Calculated properties

## Sn2PtS4Se2, atomically thin sheet, in-plane ε_xx = ε_yy = -0.8%
DFT-r2SCAN results
theoretical energy gap: 1.69 eV